* β-Ga2O3 in C2/m, Ca on Ga's site next to interstitial Li, charge 0, on the Ga site with 6 O at 1.94 to 2.07 Å, atom: Li with 3 O at 1.74 to 1.80 Å and 3 Ga at 2.36 to 2.51 Å, part of the defect: PBEsol ΔSCF on r2SCAN geometries (remark: such values missed their lab check, which had only other elements) core-level Li 1s binding-energy shift (relative to Li on Ga's site at charge -2) 1.45 eV